r²SCAN+U predicts that Li4Cr2Ti3V3O16 (P1) has a ρ of 3.94 g/cm^3 and a decomposition energy (negative if stable) of 4 meV/atom.
DFT-r2SCAN gives Sr3Al2As4 (C2/c) a calculated minimum vertical gap between the valence and conduction bands of 1.54 eV.
r²SCAN+rVV10 gives the (110) Ba4SnSb4 surface (P42/nmc) a surface energy per unit area of 0.4 J m⁻².
DFT-r2SCAN gives Sc6AsS5 (C2/m) an elongation of the equilibrium morphology of 1, a flatness of the equilibrium crystal habit of 1.001, an area-averaged γ of the equilibrium crystal shape (ECS) of 0.65 J m⁻², an E_form (5 nm NP) of -1.920 eV per atom and a Wulff shape sphericity Ψ of 0.81.
Measurements on Ag (Fm-3m) find a bulk modulus of 100 GPa (fcc). r²SCAN+rVV10 gives Ag (Fm-3m) a bulk modulus B of 113 GPa.
r²SCAN+rVV10 predicts that Cs4Ca3Cl10 (I4/mmm) has a bulk modulus B of 25 GPa.
DFT-r2SCAN gives Y6Ag5Tl (Cmmm) a modulus of elasticity in shear of 30 GPa and an elastic modulus (E) of 79 GPa.
DFT-PBEsol gives HfNbC (Pmn21) a ρ of 10.56 g/cm^3, a decomposition energy (negative if stable) of 87 meV/atom and a DOS(EF) of 0.42 per eV per atom.